r²SCAN predicts that ordered Mg0.5Cd0.5SnP2 [I-4] has a magnetic moment of 0.0 μB/atom. r²SCAN gives H1 Ru2 Tc6 [Fm-3m] a magnetic moment of 0.0 μB/atom. r²SCAN gives Au1 Ge3 Sr2 [Fmmm] a magnetic moment of 0.0 μB/atom. HSE gives LaCuOS [P4/nmm] a magnetic moment of 0.0 μB/atom. r²SCAN gives Ge1 Hf1 Ru1 [P-62m] a magnetic moment of 0.0 μB/atom. r2SCAN+rVV10 gives Ni8 W1 [I4/mmm] a magnetic moment of 0.2 μB/atom. r2SCAN+rVV10 gives InAlO2 [R-3m] a magnetic moment of 0.0 μB/atom. r2SCAN+U predicts that cubic LaCuO3 has a magnetic moment of 0.0 μB/atom. r²SCAN gives Fe1 Mo5 V6 [Immm] a magnetic moment of 0.0 μB/atom. r2SCAN+rVV10 predicts that Ba2 Na1 O1 [Cmme] has a magnetic moment of 0.0 μB/atom. r²SCAN gives Fe1 Mo1 Ta4 [P-3m1] a magnetic moment of 0.0 μB/atom. r2SCAN+rVV10 predicts that Er1 I6 Li3 [C2] (remark: 4f moments left out) has a magnetic moment of 0.0 μB/atom.